First-principles data

| Crystal | Space group | Method | Semilocal E_g(surface)/E_g(bulk) [%] |
|---|---|---|---|
| K3BS3 | P21/c, no. 14 | derived from a search for surface states (r²SCAN+rVV10) | 98 |